Computed values

WRb2I6 (Fm-3m, no. 225)
functional: GGA-PBE
formation energy per atom: -0.80 eV atom⁻¹

ordered Sn0.5Ge0.5Se0.25Te0.75 (Cm, no. 8), uniaxially strained by -3% along [001]
functional: TPSS
computed band gap Eg: 0.23 eV

NiTiSi2 (P4/mmm, no. 123), ε = +2.4% along [001], all other strain components zero
functional: GGA-PBE
density of states N(E) averaged over approximately EF ± 0.2 eV: 0.520 states/eV per atom
mean Fermi velocity ⟨vF⟩: 4.056 10⁵ m/s
elastic strain energy: 5.758 meV per atom
σ (uniaxial, tension positive): 5.766 GPa

Ba8Sb4OH2 (I4/mmm, no. 139)
functional: GGA-PBEsol
formation energy per atom: -1.18 eV atom⁻¹

WV2P3 (P-62c, no. 190)
functional: GGA-PBE
density of states N(E) averaged over approximately EF ± 0.4 eV: 0.460 states/eV per atom

Mg4CdCoO6 (P-3m1)
functional: PET-OMat-S (machine-learned potential)
remark: without LO-TO splitting
highest optical phonon frequency at Γ: 632 1/cm

geikielite (MgTiO3) (R-3)
functional: GGA-PBE
remark: doubtful
directionally averaged hole effective mass (harmonic mean): 2.623 m0

AgSb2Au (Cmmm), at 4.5 GPa
functional: SCAN
density of states N(E) averaged over approximately EF ± 0.2 eV: 0.364 states/eV per atom
mean Fermi velocity ⟨vF⟩: 12.75 10⁵ m/s

B12PbGe (P4/mmm, no. 123)
functional: GGA-PBEsol
remark: doubtful
me*: 0.28 m0

Cr3KO8 (C2/m, no. 12), AFM, alternating (010) planes
functional: PBE0
computed band gap Eg: 3.42 eV

YSiGeNbO8 (I-4m2, no. 119)
functional: DFT-LDA
average volume per atom: 11.1 Å³ per atom

ordered YSc0.5Al0.5N2 (Pmm2, no. 25)
functional: DFT-LDA
me*: 0.40 m0